DFT results

crystal & case & theory & remark & result \\
\hline
amorphous Ga-Zn-O with Ga:Zn = 5:1 & O atom (of a hydroxyl; neighbours Ga at 1.90 Å (which has 4 O), Zn at 1.97 Å (4 O); H at 1.032 Å; 1.03 Å from the defect) at interstitial H (charge +1; as a hydroxyl; nearest metals Ga at 2.3 Å, Zn at 2.3 Å, Ga at 2.7 Å, Ga at 3.0 Å and Ga at 3.6 Å) & LAK on r²SCAN geometries & such values missed their lab check; a learned potential made the glass & ¹⁷O quadrupolar coupling constant C_Q 5.67 MHz; EFG asymmetry parameter η 0.10 \\
amorphous In-Zn oxide (In:Zn = 1:2) & O atom (bonded to 2 In and 2 Zn; 3.50 Å from the defect) at interstitial H (charge +1; as a hydroxyl; nearest metals In at 2.5 Å, In at 2.5 Å, In at 2.6 Å, In at 2.7 Å and In at 3.5 Å) & r²SCAN & such values missed their lab check; a learned potential made the glass; includes a lasting rearrangement of the glass & ¹⁷O quadrupolar coupling constant C_Q 1.16 MHz; EFG asymmetry parameter η 0.88 \\
In-Ga-Zn oxide (amorphous, 1:4:1 metal atomic ratio) & O atom (bonded to 3 Ga; 3.33 Å from the defect) at an O vacancy holding two H (charge 0; as two H on metals; the missing O was bonded to 3 Ga; nearest metals Ga at 2.1 Å, Ga at 2.3 Å, Ga at 2.9 Å, Zn at 3.0 Å and Ga at 3.2 Å) & r²SCAN & such values missed their lab check; a learned potential made the glass; includes a lasting rearrangement of the glass & ¹⁷O quadrupolar coupling constant C_Q 5.91 MHz; EFG asymmetry parameter η 0.15 \\
amorphous In-Ga oxide (In:Ga = 3:1) & O atom (bonded to 2 In and 1 Ga; to 1 In and 2 Ga without the defect; 2.52 Å from the defect) at interstitial H (charge -1; as H on metal; nearest metals Ga at 1.6 Å, In at 2.3 Å, In at 3.0 Å, Ga at 3.4 Å and In at 3.5 Å) & LAK on r²SCAN geometries & such values missed their lab check; a learned potential made the glass; usually not the lowest form at this charge; includes a lasting rearrangement of the glass & ¹⁷O quadrupolar coupling constant C_Q 4.76 MHz \\
amorphous In-Zn-O with In:Zn = 1:3 & O atom (bonded to 2 In and 2 Zn; 3.17 Å from the defect) at an O vacancy (charge +2; the missing O was bonded to 2 In and 2 Zn; nearest metals In at 2.4 Å, In at 2.5 Å, Zn at 2.5 Å, Zn at 2.9 Å and Zn at 2.9 Å) & HSE06 on r²SCAN geometries & such values missed their lab check; a learned potential made the glass & ¹⁷O quadrupolar coupling constant C_Q 2.20 MHz \\
amorphous Ga2O3 & O atom (bonded to 3 Ga; 2.44 Å from the defect) at an O vacancy (charge +2; the missing O was bonded to 3 Ga; nearest metals Ga at 1.4 Å, Ga at 2.0 Å, Ga at 2.3 Å, Ga at 2.7 Å and Ga at 3.3 Å) & LAK on r²SCAN geometries & such values missed their lab check; a learned potential made the glass & ¹⁷O quadrupolar coupling constant C_Q 5.89 MHz \\
amorphous In-Ga-O with In:Ga = 1:2 & O atom (bonded to 2 In and 1 Ga; 3.08 Å from the defect) at an O vacancy (charge +2; the missing O was bonded to 2 In and 2 Ga; nearest metals Ga at 2.3 Å, In at 2.4 Å, Ga at 2.4 Å, In at 2.4 Å and Ga at 3.3 Å) & r²SCAN & such values missed their lab check; a learned potential made the glass & ¹⁷O quadrupolar coupling constant C_Q 5.21 MHz; EFG asymmetry parameter η 0.22 \\
amorphous In-Ga-O with In:Ga = 2:1 & O atom (bonded to 3 In and 1 Ga; 3.49 Å from the defect) at interstitial H (charge -1; as H on metal; nearest metals In at 1.8 Å, In at 1.8 Å, Ga at 3.0 Å, Ga at 3.1 Å and In at 3.3 Å) & LAK on r²SCAN geometries & such values missed their lab check; a learned potential made the glass; usually not the lowest form at this charge & ¹⁷O quadrupolar coupling constant C_Q 2.23 MHz \\
amorphous In-Zn-O with In:Zn = 1:5 & O atom (bonded to 1 In and 3 Zn; 3.71 Å from the defect) at interstitial H (charge +1; as a hydroxyl; nearest metals Zn at 2.2 Å, Zn at 2.4 Å, Zn at 2.4 Å, Zn at 2.7 Å and In at 2.7 Å) & LAK on r²SCAN geometries & such values missed their lab check; a learned potential made the glass; includes a lasting rearrangement of the glass & ¹⁷O quadrupolar coupling constant C_Q 2.37 MHz \\
In-Ga-Zn oxide (amorphous, 3:2:1 metal atomic ratio) & O atom (neighbours Ga at 1.88 Å (which has 3 O), Zn at 1.93 Å (4 O), Zn at 1.95 Å (4 O), In at 2.29 Å (6 O); 2.81 Å from the defect) at an O vacancy holding two H (charge 0; as two H on metals; the missing O was bonded to 1 In and 2 Ga; nearest metals Ga at 2.1 Å, In at 2.1 Å, Ga at 2.4 Å, Ga at 3.2 Å and In at 3.7 Å) & r²SCAN & such values missed their lab check; a learned potential made the glass & ¹⁷O quadrupolar coupling constant C_Q -1.18 MHz; EFG asymmetry parameter η 0.35 \\
amorphous In-Ga oxide (In:Ga = 1:5) & O atom (bonded to 3 Ga; 2.58 Å from the defect) at interstitial H (charge +1; as a hydroxyl; nearest metals Ga at 2.5 Å, Ga at 2.6 Å, In at 2.8 Å, Ga at 2.8 Å and In at 2.9 Å) & r²SCAN & such values missed their lab check; a learned potential made the glass & ¹⁷O quadrupolar coupling constant C_Q 6.04 MHz; EFG asymmetry parameter η 0.18 \\
amorphous Ga-Zn-O with Ga:Zn = 1:2 & O atom (bonded to 4 Zn; 3.00 Å from the defect) at interstitial H (charge -1; as a hydroxyl; nearest metals Zn at 2.2 Å, Zn at 2.4 Å, Zn at 2.4 Å, Zn at 2.5 Å and Zn at 2.6 Å) & r²SCAN & such values missed their lab check; a learned potential made the glass; metals trap two of the electrons, and in HSE06 such forms are almost never as stable as charge +1; includes a lasting rearrangement of the glass & ¹⁷O quadrupolar coupling constant C_Q -1.73 MHz; EFG asymmetry parameter η 0.61 \\
amorphous In-Zn-O with In:Zn = 2:1 & O atom (bonded to 4 In; 2.35 Å from the defect) at an O vacancy (charge 0; the missing O was bonded to 4 In; nearest metals In at 2.0 Å, In at 2.0 Å, In at 2.5 Å, In at 2.6 Å and In at 3.3 Å) & r²SCAN & such values missed their lab check; a learned potential made the glass; it may ionize in a larger cell; includes a lasting rearrangement of the glass & ¹⁷O quadrupolar coupling constant C_Q 2.36 MHz; EFG asymmetry parameter η 0.64 \\
amorphous In-Ga-Zn oxide (In:Ga:Zn = 2:1:2) & O atom (bonded to 1 In, 1 Ga and 1 Zn; 3.14 Å from the defect) at interstitial H (charge -1; as H on metal; nearest metals In at 1.8 Å, In at 2.2 Å, Ga at 2.7 Å, Zn at 2.8 Å and Ga at 2.9 Å) & LAK on r²SCAN geometries & such values missed their lab check; a learned potential made the glass; usually not the lowest form at this charge & ¹⁷O quadrupolar coupling constant C_Q 3.84 MHz \\
In-Ga-Zn oxide (amorphous, 2:3:1 metal atomic ratio) & O atom (bonded to 2 In and 1 Zn; to 1 In, 2 Ga and 1 Zn without the defect; 2.55 Å from the defect) at an O vacancy (charge +2; the missing O was bonded to 2 Ga and 1 Zn; nearest metals Zn at 2.2 Å, In at 2.5 Å, Ga at 2.7 Å, Ga at 3.0 Å and Zn at 3.2 Å) & LAK on r²SCAN geometries & such values missed their lab check; a learned potential made the glass & ¹⁷O quadrupolar coupling constant C_Q 4.64 MHz \\
amorphous In-Zn-O with In:Zn = 5:1 & O atom (bonded to 3 In and 1 Zn at 2.03 to 2.32 Å), undefected host, quenched structure no. 4 & HSE06 on r²SCAN geometries & such values missed their lab check; a learned potential made the glass & ¹⁷O quadrupolar coupling constant C_Q 4.74 MHz \\
amorphous In-Ga oxide (In:Ga = 1:1) & O atom (bonded to 3 In and 1 Ga; 3.28 Å from the defect) at an O vacancy (charge +2; the missing O was bonded to 3 In and 1 Ga; nearest metals In at 2.4 Å, In at 2.4 Å, Ga at 2.5 Å, In at 2.6 Å and Ga at 3.1 Å) & r²SCAN & such values missed their lab check; a learned potential made the glass; includes a lasting rearrangement of the glass & ¹⁷O quadrupolar coupling constant C_Q -3.27 MHz; EFG asymmetry parameter η 0.63 \\
amorphous Ga-Zn-O with Ga:Zn = 2:1 & O atom (bonded to 3 Ga; 2.96 Å from the defect) at interstitial H (charge +1; as a hydroxyl; nearest metals Ga at 2.4 Å, Ga at 2.4 Å, Ga at 2.6 Å, Ga at 2.9 Å and Ga at 2.9 Å) & HSE06 on r²SCAN geometries & such values missed their lab check; a learned potential made the glass; includes a lasting rearrangement of the glass & ¹⁷O quadrupolar coupling constant C_Q 5.81 MHz \\
In-Ga-Zn oxide (amorphous, 2:1:3 metal atomic ratio) & O atom (bonded to 2 Ga and 1 Zn at 1.84 to 1.97 Å), undefected host, quenched structure no. 5 & HSE06 on r²SCAN geometries & such values missed their lab check; a learned potential made the glass & ¹⁷O quadrupolar coupling constant C_Q 3.25 MHz \\
amorphous In-Zn-O with In:Zn = 1:1 & O atom (bonded to 4 In; 3.91 Å from the defect) at an O vacancy with one H 4.6 Å away (charge -1; as H on metal; the missing O was bonded to 3 In and 1 Zn; the metals nearest to the vacant site are In at 1.7 Å, In at 2.3 Å, In at 2.5 Å, In at 2.5 Å and Zn at 3.5 Å) & HSE06 on r²SCAN geometries & such values missed their lab check; a learned potential made the glass; it may ionize in a larger cell; metals trap two of the electrons, and in HSE06 such forms are almost never as stable as charge +1 & ¹⁷O quadrupolar coupling constant C_Q -2.41 MHz \\
melt-quenched amorphous InGaZnO$_{4}$ (quench rate 3 K/ps) & O atom (bonded to 2 In and 2 Zn; 3.62 Å from the defect) at an O vacancy with one H 4.4 Å away (charge +1; as H on metal; the missing O was bonded to 2 Ga and 1 Zn; the metals nearest to the vacant site are Ga at 1.8 Å, Ga at 2.0 Å, Zn at 2.7 Å, Zn at 2.9 Å and Zn at 3.2 Å) & HSE06 on r²SCAN geometries & such values missed their lab check; a learned potential made the glass & ¹⁷O quadrupolar coupling constant C_Q -1.56 MHz \\
amorphous Ga-Zn-O with Ga:Zn = 1:1 & O atom (bonded to 2 Ga and 1 Zn; 2.86 Å from the defect) at interstitial H (charge +1; as a hydroxyl; nearest metals Ga at 2.4 Å, Zn at 2.4 Å, Ga at 3.0 Å, Zn at 3.1 Å and Zn at 3.5 Å) & LAK on r²SCAN geometries & such values missed their lab check; a learned potential made the glass & ¹⁷O quadrupolar coupling constant C_Q -3.79 MHz \\
amorphous In2O3 & O atom (bonded to 4 In at 2.11 to 2.32 Å), defect-free, quenched sample 5 & HSE06 on r²SCAN geometries & such values missed their lab check; a learned potential made the glass & ¹⁷O quadrupolar coupling constant C_Q 3.31 MHz \\
amorphous In-Ga-Zn oxide (In:Ga:Zn = 5:1:6) & O atom (bonded to 2 In, 1 Ga and 1 Zn; 3.25 Å from the defect) at an O vacancy (charge 0; the missing O was bonded to 1 In and 3 Zn; nearest metals In at 1.8 Å, Zn at 1.9 Å, Zn at 2.1 Å, Zn at 2.7 Å and Zn at 3.7 Å) & LAK on r²SCAN geometries & such values missed their lab check; a learned potential made the glass & ¹⁷O quadrupolar coupling constant C_Q 2.58 MHz \\
In-Ga-Zn oxide (amorphous, 1:3:2 metal atomic ratio) & O atom (bonded to 1 In, 1 Ga and 2 Zn at 1.85 to 2.41 Å), undefected host, quenched structure no. 8 & HSE06 on r²SCAN geometries & such values missed their lab check; a learned potential made the glass & ¹⁷O quadrupolar coupling constant C_Q -2.28 MHz \\
amorphous Ga-Zn-O with Ga:Zn = 1:5 & O atom (bonded to 1 Ga and 2 Zn; 2.51 Å from the defect) at an O vacancy (charge +2; the missing O was bonded to 1 Ga and 3 Zn; nearest metals Zn at 2.0 Å, Zn at 2.4 Å, Zn at 2.6 Å, Ga at 2.6 Å and Zn at 3.0 Å) & r²SCAN & such values missed their lab check; a learned potential made the glass & ¹⁷O quadrupolar coupling constant C_Q 3.36 MHz; EFG asymmetry parameter η 0.39 \\